Calculated properties

Calculations on Sn/Ta(110) (single adatom) with r2SCAN+rVV10 yield a nearest Ta neighbor distance in the transition-state geometry of the most favorable hop of 2.84 Å, a perpendicular height at the transition state for the most favourable hop, referenced to the clean surface's highest atom of 2.38 Å, a q_Bader at the saddle point of the easiest hop of -0.22 e and an absolute value of the Hirshfeld-projected spin moment on the adatom, easiest-hop TS of 0.00 μ_B.